1. orthorhombic Sr3Mg4Ag4 (space group Immm): r²SCAN partial DOS of Sr 4d states at E_F per eV and Sr atom 0.73, partial DOS of Ag 4d states at E_F per eV and Ag atom 0.026
2. monoclinic ordered La3SiTe1.5S0.5 (space group C2/m): r²SCAN+rVV10 partial DOS of La 5d states at E_F per eV and La atom 0.59, partial DOS of La 4f states at E_F per eV and La atom 0.076, partial DOS of Si 3p states at E_F per eV and Si atom 0.13, partial DOS of Te 5s states at E_F per eV and Te atom 0.002, partial DOS of Te 5p states at E_F per eV and Te atom 0.070, partial DOS of S 3p states at E_F per eV and S atom 0.035
3. monoclinic ScPd2Au8 (space group C2/m): r²SCAN partial DOS of Sc 3d states at E_F per eV and Sc atom 0.76, partial DOS of Pd 4d states at E_F per eV and Pd atom 0.47, partial DOS of Au 5d states at E_F per eV and Au atom 0.097
4. HfNi14Ga (space group P4/mmm): r²SCAN partial DOS of Hf 5d states at E_F per eV and Hf atom 0.31, partial DOS of Ni 3d states at E_F per eV and Ni atom 1.11, partial DOS of Ga 4s states at E_F per eV and Ga atom 0.035, partial DOS of Ga 4p states at E_F per eV and Ga atom 0.22
5. tetragonal Hf4RhIr3 (space group I4/mmm): r²SCAN partial DOS of Hf 5d states at E_F per eV and Hf atom 0.53, partial DOS of Rh 4d states at E_F per eV and Rh atom 0.72, partial DOS of Ir 5d states at E_F per eV and Ir atom 0.44
6. orthorhombic Ti12Al3Ge (space group Pmmm): r²SCAN partial DOS of Ti 3d states at E_F per eV and Ti atom 1.11, partial DOS of Al 3p states at E_F per eV and Al atom 0.28, partial DOS of Ge 4s states at E_F per eV and Ge atom 0.017, partial DOS of Ge 4p states at E_F per eV and Ge atom 0.16
7. LaMgCu2Si2 (space group P-3m1): r²SCAN partial DOS of La 5d states at E_F per eV and La atom 0.62, partial DOS of La 4f states at E_F per eV and La atom 0.098, partial DOS of Cu 3d states at E_F per eV and Cu atom 0.12, partial DOS of Si 3p states at E_F per eV and Si atom 0.50
8. tetragonal Mn2Co4Zn2C (space group I4/mmm): r²SCAN partial DOS of Mn 3d states at E_F per eV and Mn atom 0.28, partial DOS of Co 3d states at E_F per eV and Co atom 0.80, partial DOS of Zn 3d states at E_F per eV and Zn atom 0.019, partial DOS of C 2p states at E_F per eV and C atom 0.23
9. orthorhombic PdPt2As (space group Cmcm): r²SCAN partial DOS of Pd 4d states at E_F per eV and Pd atom 0.27, partial DOS of Pt 5d states at E_F per eV and Pt atom 0.28, partial DOS of As 4s states at E_F per eV and As atom 0.10, partial DOS of As 4p states at E_F per eV and As atom 0.22
10. tetragonal Fe3Rh12Ga (space group P4/mmm): r²SCAN partial DOS of Fe 3d states at E_F per eV and Fe atom 0.43, partial DOS of Rh 4d states at E_F per eV and Rh atom 0.85, partial DOS of Ga 4s states at E_F per eV and Ga atom 0.11, partial DOS of Ga 4p states at E_F per eV and Ga atom 0.14
11. hexagonal Mg3Ni2PdIn3 (space group P-62m): r²SCAN partial DOS of Ni 3d states at E_F per eV and Ni atom 0.54, partial DOS of Pd 4d states at E_F per eV and Pd atom 0.11, partial DOS of In 5s states at E_F per eV and In atom 0.084, partial DOS of In 5p states at E_F per eV and In atom 0.42
12. AuZnAl (space group Fddd): r²SCAN partial DOS of Au 5d states at E_F per eV and Au atom 0.063, partial DOS of Zn 3d states at E_F per eV and Zn atom 0.008, partial DOS of Al 3p states at E_F per eV and Al atom 0.40